P212121 As2O5(100) on I-42d CuInTe2(001) was studied in r2SCAN+rVV10 with HSE06 band edges, where its valence band discontinuity ΔEv (positive if higher in As₂O₅) equals -3.43 eV and its conduction band discontinuity ΔEc (positive if higher in As₂O₅) equals -0.48 eV.
P63/mmc WS2(0001) on F-43m GaN(111)A was studied in r2SCAN+rVV10 with HSE06 band edges, where its valence band discontinuity ΔEv (positive if higher in WS₂) equals 0.24 eV and its conduction band discontinuity ΔEc (positive if higher in WS₂) equals -1.27 eV.
Fd-3m Lu2Sn2O7(110) on P-43m Cu3VS4(110) was studied in r2SCAN+rVV10 with HSE06 band edges, where its valence band discontinuity ΔEv (positive if higher in Lu₂Sn₂O₇) equals -2.74 eV and its conduction band discontinuity ΔEc (positive if higher in Lu₂Sn₂O₇) equals -0.29 eV.
chalcopyrite MgGeAs₂(101) deposited on tetragonal AgGaSe₂(101), coincidence cell 2 was studied in r2SCAN+rVV10 (remark: this method missed its lab check), where its valence band discontinuity ΔEv (positive if higher in MgGeAs₂) equals 0.20 eV.
monoclinic XeF₄(102̄) deposited on tetragonal Pb₂ZrTiO₆(100) [perovskite (110)] was studied in r2SCAN+rVV10 with HSE06 band edges, where its valence band discontinuity ΔEv (positive if higher in XeF₄) equals -1.84 eV and its conduction band discontinuity ΔEc (positive if higher in XeF₄) equals -0.32 eV.
R-3m Bi2Te3(0001) on P63/mmc WSe2(0001) was studied in r2SCAN+rVV10 with HSE06 band edges, where its valence band discontinuity ΔEv (positive if higher in Bi₂Te₃) equals -0.17 eV and its conduction band discontinuity ΔEc (positive if higher in Bi₂Te₃) equals -1.48 eV.
tetragonal MgSiAs₂(001) deposited on cubic CuBr(100), coincidence cell 2 was studied in r2SCAN+rVV10 with dielectric-dependent hybrid r2SCAN band edges (remark: not checked against measurements), where its valence band discontinuity ΔEv (positive if higher in MgSiAs₂) equals -0.15 eV.
Within r2SCAN+rVV10 with HSE06 band edges, R-3m Ba3As2O8(0001) on I-42d SiO2(101) is found to have a valence band discontinuity ΔEv (positive if higher in Ba₃As₂O₈) of 3.73 eV and a conduction band discontinuity ΔEc (positive if higher in Ba₃As₂O₈) of 2.18 eV.
Within r2SCAN+rVV10 with HSE06 band edges, P4/nmm Bi2OS2(001) on R3m BaTiO3(11-20) is found to have a valence band discontinuity ΔEv (positive if higher in Bi₂OS₂) of 2.23 eV and a conduction band discontinuity ΔEc (positive if higher in Bi₂OS₂) of -0.77 eV.
F-43m InAs(100) on F-43m AlSb(100), fit 2 was studied in r2SCAN+rVV10 with dielectric-dependent hybrid r2SCAN band edges, where its valence band discontinuity ΔEv (positive if higher in InAs) equals -0.09 eV. When the interface of AlSb with InAs is measured, the valence band offset is 0.13 eV (in size).
Within r2SCAN+rVV10 with HSE06 band edges, rhombohedral Bi₂Te₃(0001) deposited on zinc-blende BeTe(110) is found to have a valence band discontinuity ΔEv (positive if higher in Bi₂Te₃) of 0.06 eV and a conduction band discontinuity ΔEc (positive if higher in Bi₂Te₃) of -2.24 eV.
Within r2SCAN+rVV10 with HSE06 band edges, cubic InP(100) deposited on orthorhombic FeSe₂(101) is found to have a valence band discontinuity ΔEv (positive if higher in InP) of -0.26 eV and a conduction band discontinuity ΔEc (positive if higher in InP) of -0.43 eV.
Within r2SCAN+rVV10 with HSE06 band edges, orthorhombic FeSe₂(101) deposited on cubic AlAs(110) is found to have a valence band discontinuity ΔEv (positive if higher in FeSe₂) of 0.25 eV and a conduction band discontinuity ΔEc (positive if higher in FeSe₂) of -0.17 eV.
Within r2SCAN+rVV10 with HSE06 band edges, rhombohedral CdCN₂(011̄2) deposited on tetragonal PdSe(110) (remark: this method missed its lab check) is found to have a valence band discontinuity ΔEv (positive if higher in CdCN₂) of 0.33 eV.
Within r2SCAN+rVV10, cubic InAs(100) deposited on tetragonal ZnSnAs₂(100), coincidence cell 3 (remark: not checked against measurements) is found to have a valence band discontinuity ΔEv (positive if higher in InAs) of -0.15 eV and a conduction band discontinuity ΔEc (positive if higher in InAs) of -0.39 eV.
tetragonal Bi₂OS₂(001) deposited on orthorhombic SrBi₂Ta₂O₉(100) was studied in r2SCAN+rVV10 with HSE06 band edges, where its valence band discontinuity ΔEv (positive if higher in Bi₂OS₂) equals 2.41 eV and its conduction band discontinuity ΔEc (positive if higher in Bi₂OS₂) equals -0.67 eV.
rhombohedral Ba₂BiSbO₆(011̄2) deposited on tetragonal BaZrN₂(001) was studied in r2SCAN+rVV10 with HSE06 band edges, where its valence band discontinuity ΔEv (positive if higher in Ba₂BiSbO₆) equals 0.03 eV and its conduction band discontinuity ΔEc (positive if higher in Ba₂BiSbO₆) equals 0.64 eV.
orthorhombic BaCu₂Se₂(101) deposited on trigonal Ge₂Sb₂Te₅(0001) was studied in r2SCAN+rVV10 with HSE06 band edges, where its valence band discontinuity ΔEv (positive if higher in BaCu₂Se₂) equals -0.11 eV and its conduction band discontinuity ΔEc (positive if higher in BaCu₂Se₂) equals 1.27 eV.